Simulation summary

formula  symmetry  case  functional  electron affinity [eV]
tetragonal CdSnWO6  P42nm  (1 0 0) facet, 4.8 Å slab  GAM  4.46